When Ca4SeSF4 (space group C2/m) is calculated with HISS (remark: doubtful: it includes the strain energy of another functional's geometry), the enthalpy of mixing ΔH_mix from the P3̄m1 end members Ca₂SF₂ and Ca₂SeF₂ is 4.431 meV per atom.